{"compound": "amorphous In-Ga oxide (In:Ga = 3:1)", "system": "O atom (bonded to 3 In and 1 Ga; 2.46 Å from the defect) at interstitial H (charge -1; as H on metal; nearest metals In at 1.7 Å, In at 2.0 Å, In at 3.0 Å, In at 3.3 Å and In at 3.4 Å)", "method": "r2SCAN", "remark": "such values missed their lab check; a learned potential made the glass; usually not the lowest form at this charge", "¹⁷O QCC (C_Q) [MHz]": -2.11, "EFG asymmetry parameter η": 0.34}
{"compound": "amorphous phase of In-Ga-Zn-O with 4:1:1 cation stoichiometry", "system": "O atom (bonded to 1 In, 2 Ga and 1 Zn at 1.89 to 2.44 Å), defect-free quenched configuration #6", "method": "HSE06 on r²SCAN geometries", "remark": "such values missed their lab check; a learned potential made the glass", "¹⁷O QCC (C_Q) [MHz]": 1.85}
{"compound": "amorphous phase of In-Ga-Zn-O with 3:2:1 cation stoichiometry", "system": "O atom (bonded to 3 In and 1 Ga; 3.72 Å from the defect) at interstitial H (charge -1; as H on metal; nearest metals In at 1.8 Å, In at 2.2 Å, Zn at 2.8 Å, In at 3.2 Å and Ga at 3.4 Å)", "method": "r2SCAN", "remark": "such values missed their lab check; a learned potential made the glass; usually not the lowest form at this charge", "¹⁷O QCC (C_Q) [MHz]": 3.32, "EFG asymmetry parameter η": 0.88}
{"compound": "amorphous Ga-Zn oxide (Ga:Zn = 5:1)", "system": "O atom (bonded to 3 Ga and 1 Zn; 3.32 Å from the defect) at interstitial H (charge -1; as a hydroxyl; nearest metals Ga at 2.4 Å, Zn at 2.5 Å, Zn at 2.5 Å, Ga at 2.6 Å and Ga at 2.7 Å)", "method": "HSE06 on r²SCAN geometries", "remark": "such values missed their lab check; a learned potential made the glass; metals trap two of the electrons; includes a lasting rearrangement of the glass", "¹⁷O QCC (C_Q) [MHz]": -3.78}
{"compound": "amorphous In-Ga-Zn oxide (In:Ga:Zn = 1:3:2)", "system": "O atom (bonded to 2 Ga and 1 Zn at 1.84 to 2.00 Å), defect-free, quenched sample 6", "method": "r2SCAN", "remark": "such values missed their lab check; a learned potential made the glass", "¹⁷O QCC (C_Q) [MHz]": 4.85, "EFG asymmetry parameter η": 0.55}
{"compound": "amorphous phase of In-Ga-Zn-O with 2:1:2 cation stoichiometry", "system": "O atom (bonded to 1 In, 1 Ga and 2 Zn; 2.48 Å from the defect) at an O vacancy holding one H (charge +1; as H on metal; the missing O was bonded to 1 Ga and 3 Zn; nearest metals Zn at 2.0 Å, Zn at 2.2 Å, Ga at 2.3 Å, Zn at 2.7 Å and Zn at 3.3 Å)", "method": "HSE06 on r²SCAN geometries", "remark": "such values missed their lab check; a learned potential made the glass", "¹⁷O QCC (C_Q) [MHz]": 3.22}
{"compound": "amorphous In-Ga-Zn oxide (In:Ga:Zn = 1:4:1)", "system": "O atom (bonded to 3 Ga; 3.17 Å from the defect) at interstitial H (charge -1; as a hydroxyl; nearest metals Ga at 2.4 Å, Zn at 2.4 Å, Ga at 2.5 Å, Ga at 2.5 Å and In at 2.8 Å)", "method": "LAK on r²SCAN geometries", "remark": "such values missed their lab check; a learned potential made the glass; metals trap two of the electrons, and in HSE06 such forms are almost never as stable as charge +1", "¹⁷O QCC (C_Q) [MHz]": 4.96}
{"compound": "amorphous InGaO_x (In/Ga = 2/1)", "system": "O atom (bonded to 1 In and 2 Ga; 3.24 Å from the defect) at an O vacancy (charge 0; the missing O was bonded to 1 In and 2 Ga; nearest metals In at 1.8 Å, Ga at 1.8 Å, Ga at 2.7 Å, Ga at 3.0 Å and In at 3.6 Å)", "method": "LAK on r²SCAN geometries", "remark": "such values missed their lab check; a learned potential made the glass; the structure isn't a minimum in HSE06; it may ionize in a larger cell", "¹⁷O QCC (C_Q) [MHz]": 5.23}